First-principles data

gas-phase reaction SiClI3 → SiClI + I2 / optB88-vdW//ωB97M-V (remark: the same calculation in ωB97M-V missed its lab check on main-group barriers) / ΔH‡_298 (single step) 249.4 kJ mol⁻¹
isolated neutral Rh–Ir atom pair, spin treatment: unrestricted, state: lowest found / scalar-relativistic ωB97M-V (remark: unlike r2SCAN's) / excess of α over β electrons at an interatomic distance of 0.45 Å 0.00 / excess of α over β electrons at an interatomic distance of 1.2 Å 0.00
gas-phase electron-impact dissociative ionization e + RuCl2Br → RuClBr⁺ + Cl + 2e / PBE0-D3(BJ)//ωB97X-D3(BJ) (remark: not checked against measurements) / 0 K thermochemical limit for the reaction 11.97 eV
Cu2O(100) with 5.6 bridging OH per nm² (a model of copper's native oxide), reaction [C2H5O]* + HfCl4 → Cl* + [C2H5O]HfCl3 at a full inhibitor layer of ethanol (bound by EtOH + OH* → C2H5O* + H2O; 5.6 per nm²), less one molecule per cell,, 1.43 nm² cell / optB88-vdW//r2SCAN+rVV10 (remark: not checked against measurements; from a constrained structure, not a true saddle) / transition-state energy referenced to the reactants at infinite separation -0.06 eV / surface reaction barrier starting from the adsorbed state 0.84 eV
bare (010) surface of NiSi (space group Pnma, b < a and b < c), C atom (in C2H3O; bonded to O and C, and to Si and Ni of the surface) of reacted acetic acid (split into C2H3O (on Ni and Si) and OH (on Si)), surface concentration Γ = 0.89 nm⁻² / RPBE ΔSCF on r2SCAN+rVV10 geometries (remark: its lab check passed, but had no case like this; the thin slab distorts; the surface is metastable, as it has a lower form; other products may be lower) / BE(C 1s) relative to the Fermi edge with single-line experimental calibration 284.37 eV
amorphous SiO2 surface with 1.4 free OH/nm², etch step (*O)3SiF + HF(g) + H2O(g) → (*O)2SiF2 + *OH + H2O(g) (HF breaking the Si-O back bond, with H2O as the proton's relay), reacting Si: initial d(Si-F) = 1.58 Å, d(Si-O) = 1.62, 1.64, 1.66 Å, 1.66 Å bond broken, 1.45 nm² supercell / RPBE//r2SCAN+rVV10 (remark: r2SCAN+rVV10 missed its lab check on barriers; one patch of a glass that a learned potential made; one site of one small amorphous model; the surface is metastable, as it has a lower form) / ΔE‡ measured from the separated reactants 0.40 eV / reverse activation barrier with respect to the adsorbed final state 1.76 eV
second transition state in the aqueous cleavage of the Si-O bond of Si(CH2Cl)(OH)2-OSiH3 (a cluster model of a low-k film or a silane's monolayer) by H3PO4, 3 further explicit waters, etchant at 1 mol/L, associative path; at this point: Si-O breaks and H transfer / ωB97M-V/SMD//B3LYP-D4 / Wiberg index of the scissile Si–O bond to the leaving group 0.38 / q_IAO(central Si) 1.79 e / IAO charge on the leaving O -0.91 e
gaseous SnCl3(OH)⁺, doublet, cation of: trichloro(hydroxo)tin / ωB97X-D3(BJ) / net atomic charge of tin in the Hirshfeld scheme 0.76 e / lowest Hirshfeld partial charge on any Cl atom 0.00 e / max. Hirshfeld charge on one Cl atom 0.10 e / hydroxo ligand Hirshfeld charge q(OH) 0.12 e / Hirshfeld ρs(Sn) 0.01 / lowest Hirshfeld spin population on a single Cl atom -0.01